Calculated properties

r2SCAN run on Y2MgIrO6 (R3) finished: magnetic moment = 0.00 Bohr magnetons per atom
r2SCAN+rVV10 run on InPuSnBr6 (P-31c) finished: magnetic moment = 0.56 Bohr magnetons per atom
r2SCAN run on olivine Fe2GeS4 finished: magnetic moment = 0.00 Bohr magnetons per atom
r2SCAN run on MnRh3Zn3 (R-3m) finished: magnetic moment = 0.61 Bohr magnetons per atom
r2SCAN+U+rVV10 run on RbZnTiCl6 (C2) finished: magnetic moment = 0.00 Bohr magnetons per atom
r2SCAN run on Ba4SrIn6 (P-6m2) finished: magnetic moment = 0.00 Bohr magnetons per atom
r2SCAN+U run on Bi2FeGaO6 (P1) finished: magnetic moment = 0.00 Bohr magnetons per atom
r2SCAN run on Pb2ZnNpS5 (Cmc2_1) finished: magnetic moment = 0.33 Bohr magnetons per atom
r2SCAN run on Sc5Mn2Al4 (Pbam) finished: magnetic moment = 0.55 Bohr magnetons per atom
r2SCAN+rVV10 run on K3MnZr2Te6 (C2/m) finished: magnetic moment = 0.00 Bohr magnetons per atom
r2SCAN+rVV10 run on C20H16N14Ni (P-1) finished: magnetic moment = 0.04 Bohr magnetons per atom
r2SCAN+U run on Cs2Cu3CrF12 (R-3m) finished: magnetic moment = 0.06 Bohr magnetons per atom